With Boltzmann equation in r²SCAN+U, with La's mass set to 52, we obtain for orthorhombic perovskite lanthanum orthochromite (temperature: 600, mass of: La, mass: 52.0) (remark: without scattering by spins) a lattice thermal conductivity along the b axis at 600 K (BTE, r2SCAN+U) with the atomic mass of one element modified of 3.36 W/mK and a phonon thermal conductivity in the c direction at 600 K from the BTE with r2SCAN+U force constants and an artificial mass for one element of 4.41 W/mK.